Computed values

Compound; System; Theory; Remark; Pd-105 anisotropic hf coupling b (A_parallel = a_iso + 2b) [MHz]
tetragonal GeO2; palladium replacing germanium (PdGe), charge -1, spin 1/2, about C2h symmetry, nucleus: Pd with 6 O at 1.97 to 2.08 Å, part of the defect and with the most spin; r2SCAN on HSE06 geometries; "transition-metal guests' couplings missed their lab check; the orbital term is left out, and may be large"; -38.6